Task: estimate the rev-vdW-DF2 result for Al(C2H5)2Cl adsorbate on D0₂₃-type ZrAl3(110), Al termination (remark: this method missed its lab check on binding energies; some starts fell apart, so it may be short-lived).
Answer: harmonic ΔG_ads at 200 °C, 10 Pa -0.27 eV, harmonic ΔG_ads at 300 °C, 10 Pa 0.00 eV and harmonic ΔG_ads at 400 °C, 10 Pa 0.28 eV

Q: What does optB88-vdW//rev-vdW-DF2 give for Al(N(CH3)2)2Cp adsorbed on Al/Cu-terminated η2-CuAl(001) (axes b < c < a) (remark: the same calculation in rev-vdW-DF2 missed its lab check on binding energies; an adsorbate's ring lies on the surface, and has nearly left its metal)?
A: The harmonic ΔG_ads at 200 °C, 10 Pa is -1.62 eV, the harmonic ΔG_ads at 300 °C, 10 Pa is -1.25 eV and the harmonic ΔG_ads at 400 °C, 10 Pa is -0.89 eV.